formula, space group, functional, remark, heat of formation [eV atom⁻¹]
tetragonal MnFe7N2, "I4/mmm, No. 139", rev-vdW-DF2, not the ground state; doubtful: it includes the strain energy of another functional's geometry, -0.06
tetragonal LuRuZn2, "I4/mmm, No. 139", DFT-PBEsol, -, -0.31
cubic CaLaIr2, "Fm-3m, No. 225", r²SCAN+rVV10, -, -0.41
monoclinic AcLaTl2SeS3, "Pm, No. 6", DFT-PBEsol, -, -1.47
tetragonal Pb3GeO8, "P-4m2, No. 115", DFT-HSE06, doubtful: it includes the strain energy of another functional's geometry, -0.85
trigonal InAl3P3As, "P3m1, No. 156", rVV10, -, -0.49
orthorhombic RuRhPtAl3, "Amm2, No. 38", vdW-DF-cx, doubtful: it includes the strain energy of another functional's geometry, -0.96
orthorhombic BaMgAg2Au, "Imm2, No. 44", DFT-r2SCAN, -, -0.37
orthorhombic In4AlP4As, "Imm2, No. 44", PET-OMAD-S (machine-learned potential), -, -0.25
orthorhombic VAu2, "Cmcm, No. 63", MACE-MPA-0 (machine-learned potential), -, 0.02
cubic Ca3MgO, "Pm-3m, No. 221", MS0, -, -1.19
cubic Ba3Sr, "Fm-3m, No. 225", DFT-PBEsol, -, 0.00